orpiment (arsenious sulfide) (P21/c), substitutional Mg on the As site, atomic position 4e: 0.1, 0.31, 0.23 by r2SCAN+rVV10 with HSE06 band edges → (+3/+1) CTL above the VBM 0.27 eV, (+3/+1) CTL below the CBM 2.45 eV, (+1/−1) CTL above the VBM 0.96 eV, (+1/−1) CTL below the CBM 1.76 eV
cadmium(II) telluride, vacancy–P defect pair (Va_Te–P_Te) by HSE (remark: shallow levels aren't counted) → most positive stable charge state 1 e